Calculated properties

According to HSE, Sr4GeSeI2 (P2/m) (remark: doubtful) has a hole eff. mass (directional harmonic avg.) of 0.426 m_e.

According to rVV10, PdPtGe2S4Se2 (Cm) has a hole eff. mass (directional harmonic avg.) of 1.077 m_e, a Hill-averaged shear modulus GH of 12.52 GPa, a modulus of elasticity (Hill average) of 33.08 GPa, a highest Γ-point phonon frequency of the simulation cell of 381.3 cm-1, a formation energy referenced to the C2/m phases of PtGeS2Se and PdGeS2Se of -0.683 meV atom⁻¹ and a polycrystalline Poisson's ratio ν (Hill average) of 0.322.

At the GGA-PBEsol level, LiTiPdGa (F-43m) shows a hole eff. mass (directional harmonic avg.) of 1.039 m_e, a Hill-averaged shear modulus GH of 68.87 GPa, a modulus of elasticity (Hill average) of 175.6 GPa, an elastic stiffness c11 of 173.6 GPa and an elastic stiffness c12 of 108.1 GPa.

According to r²SCAN, ordered Hg0.5Zn0.5Se (P6_3mc) (remark: doubtful: the gap is so narrow that the bands may be inverted) has a hole eff. mass (directional harmonic avg.) of 0.082 m_e.

According to optB88-vdW, Na2H2SSe (Pm) (remark: doubtful) has a hole eff. mass (directional harmonic avg.) of 0.755 m_e.

According to GGA-PBEsol, B4N3P (Pm) has a hole eff. mass (directional harmonic avg.) of 0.294 m_e, a Hill-averaged shear modulus GH of 262.5 GPa, a modulus of elasticity (Hill average) of 603.2 GPa, a polycrystalline Poisson's ratio ν (Hill average) of 0.149 and a hardness (Vickers, empirical estimate) of 39.63 GPa.

According to r²SCAN+D4, Al2GaPO7 (Cm) (remark: doubtful) has a hole eff. mass (directional harmonic avg.) of 3.466 m_e.

At the r²SCAN+D3(BJ)-ATM level, Ca2CdSe3 (Immm) (remark: doubtful) shows a hole eff. mass (directional harmonic avg.) of 0.500 m_e.

At the HISS level, In3AlP3Sb (R3m) shows a hole eff. mass (directional harmonic avg.) of 0.228 m_e.

According to MGGAC, YCd2SbO6 (R3) has a hole eff. mass (directional harmonic avg.) of 2.936 m_e.

According to mBJ, CuAgCdSiSe2Te2 (P1) has a hole eff. mass (directional harmonic avg.) of 0.415 m_e.

At the HSE06+D3(BJ) level, Al2Sn4O11 (P-1) (remark: doubtful) shows a hole eff. mass (directional harmonic avg.) of 3.512 m_e.

According to TASK, InGa2Sb3 (Imm2) has a hole eff. mass (directional harmonic avg.) of 0.066 m_e.

According to DFT-LDA, H2AsPZrO6 (P3m1) has a hole eff. mass (directional harmonic avg.) of 1.771 m_e and a highest Γ-point phonon frequency of the simulation cell of 2482 cm-1.

According to rVV10, Bi2STeBr2 (P3m1) has a hole eff. mass (directional harmonic avg.) of 1.118 m_e, a Hill-averaged shear modulus GH of 12.33 GPa, a modulus of elasticity (Hill average) of 31.87 GPa, an elastic stiffness c11 of 52.09 GPa and an elastic stiffness c12 of 21.83 GPa.

According to r²SCAN, NaAlI4 (I-4) (remark: doubtful) has a hole eff. mass (directional harmonic avg.) of 2.179 m_e.